DFT results

According to r2SCAN+rVV10, the reaction O-SiH3* + H2O → O-SiH2(OH)* + H2 (co-reactant's ligand exchange; following O-H* + SiH3(NiPr2) → O-SiH3* + HNiPr2; the grafted Si is bonded to one O of the surface) on amorphous SiO2 surface with an OH density of 4.1 nm⁻² (1.45 nm² supercell) (remark: one patch of a glass that a learned potential made) has a product-state bond length of the newly formed Si–O bond of 1.64 Å and a product-state bond length of the newly formed H–O bond of 0.98 Å.